DFT results

At the PBE level, Mg3SSe2 (space group Imm2) shows a lowest zone-center optical phonon frequency (negative if imaginary) of 73.69 cm⁻¹, an orientationally averaged electronic relative permittivity εr,∞ of 4.451 and a mean long-wavelength refractive index of 2.110.